Calculated properties

r²SCAN+rVV10 run on Sc_Al–O_N complex at the 180° domain wall lying in the (11-20) plane of wurtzite AlN, armchair wall between inversion domains, defect charge +1, coordinates (0.333, 0.667, 0) and (-0.333, 0.333, 0) referred to the nonpolar parent cell, one complex in 107 Å² of wall finished: smallest Sc bond length, most stable domain-wall configuration = 1.98 Å, Sc Bader charge at the energetically favored wall site = 1.90 e, smallest O bond length, most stable domain-wall configuration = 1.86 Å, O Bader charge at the energetically favored wall site = -1.72 e, minimum bond length at Sc in the domain where the defect is lowest in energy = 2.01 Å, Bader charge on Sc in the energetically favored domain = 1.90 e
DFT (LDA) run on superlattice of alternating rutile TiO2 and ZrO2 layers in the (101) orientation, 1 and 1 cation planes in turn, stress-free, space group Pc, the ideal rutile cell's axes, single domain at 0 K and fixed strain (remark: the same calculation in r2SCAN+rVV10 missed its lab check; the cell is polar, so this may be a frozen ferroelectric's response; undoped rutile TiO2 comes out much too soft) finished: isotropic average of the static dielectric tensor = 59.5, static ε_r normal to the layers = 65.3, static dielectric constant along a = 55.0, b-axis static k value = 64.0, static ε_r along c = 59.4